Simulation summary

loss of one H atom from adsorbed NH3 to the Ru(0001) surface, leaving NH2* and H*, at a CH precoverage of 9.8 per nm², periodic surface cell of 1.02 square nanometres; harmonic transition-state theory on r2SCAN+rVV10//rev-vdW-DF2 (remark: the same calculation in rev-vdW-DF2 missed its lab check on clean surfaces' barriers; the barrier may be too high, as the path starts above the reactants' lowest state; any barrier to entering the layer is left out); log₁₀ of the reaction probability per gas-surface collision at 300 °C, without blocking by the layer -3.3
reaction Si3H8* → SiH3SiH2* + SiH3* on Si-terminated tetragonal MoSi2(112) precovered with 16.9 Si per nm², periodic surface cell of 1.24 square nanometres; harmonic transition-state theory on optB88-vdW//rev-vdW-DF2 (remark: the same calculation in rev-vdW-DF2 missed its lab check on clean surfaces' barriers; the layer has a lower arrangement that the search missed; the surface itself rearranges; counts from the reactant's rearranged layer); log10 of the reaction probability per incident gas molecule at 300 °C -5.4
reaction Rh(acac)3* → Rh(CH3C(O)CHC(CH2)O)(acac)2* + H* on Rh(111) precovered with 3.8 NH per nm², 1.57 nm² cell, acac: acetylacetonate; harmonic transition-state theory on rev-vdW-DF2 (remark: this method missed its lab check on clean surfaces' barriers; any barrier to entering the layer is left out; may be too fast, as any rise to the separated fragments isn't counted); log₁₀ of the reaction probability per gas-surface collision at 300 °C, without blocking by the layer -0.2
reaction Mo((CH3)3CN)2(N(CH3)2)2* → Mo(CH3C(CH2)(CH3)N)((CH3)3CN)(N(CH3)2)2* + H* on Mo(110) precovered with 2.3 (CH3)3CN per nm², periodic surface cell of 1.75 square nanometres; harmonic transition-state theory on RPBE//rev-vdW-DF2 (remark: may be too fast, as any rise to the separated fragments isn't counted); log₁₀ of the reaction probability per gas-surface collision at 300 °C, without blocking by the layer -51.8
reaction Ir(EtCp)(cod)* → Ir(cyclo[C(CHCH3)CHCHCHCH])(cod)* + H* on Ir(111) precovered with 0.6 (EtCp) per nm², 1.61 nm² cell, cod: 1,5-cyclooctadiene; harmonic transition-state theory on optB88-vdW//rev-vdW-DF2 (remark: the same calculation in rev-vdW-DF2 missed its lab check on clean surfaces' barriers; any barrier to entering the layer is left out; may be too fast, as any rise to the separated fragments isn't counted); log₁₀ of the reaction probability per gas-surface collision at 300 °C, without blocking by the layer -0.3
reaction Cu(acac)2* → Cu(acac)* + acac* on Al-terminated θ-CuAl2(001) precovered with 3.8 CH3 per nm², 1.83 nm² cell, acac: acetylacetonate; harmonic transition-state theory on r2SCAN+rVV10//rev-vdW-DF2 (remark: the same calculation in rev-vdW-DF2 missed its lab check on clean surfaces' barriers; the barrier may be far too high, as the path may not begin at the reactant's lowest pose; the surface itself rearranges; the layer rearranges into a higher form than its reference, and a lower one may exist; the search may have missed a lower arrangement of the layer; an earlier saddle may be higher; may be too fast, as any rise to the separated fragments isn't counted); log₁₀ of the reaction probability per gas-surface collision at 300 °C, without blocking by the layer 0.0
the reaction TiCpCl3* → TiCl3* + (Cp)* on Si-terminated C54-TiSi2(111) precovered with 8.8 Cl per nm², 1.36 nm² cell; harmonic transition-state theory on RPBE//rev-vdW-DF2 (remark: the surface itself rearranges; counts from the reactant's rearranged layer; the top may be too high, as its layer is in a higher form than the reactant's; the search may have missed a lower arrangement of the layer; may include a further rebuilding of the surface; a lower path may have been missed; only an estimate, as no saddle converged; may be too fast, as any rise to the separated fragments isn't counted); log₁₀ of the reaction probability per gas-surface collision at 300 °C, without blocking by the layer -46.3
the reaction Si3H8* → SiH3SiH2SiH2* + H* on Si-terminated CoSi2(111); harmonic transition-state theory on r2SCAN+rVV10//rev-vdW-DF2 (remark: the same calculation in rev-vdW-DF2 missed its lab check on barriers; the saddle is mainly another motion than the bond's breaking); log10 of the reaction probability per incident gas molecule at 300 °C -1.7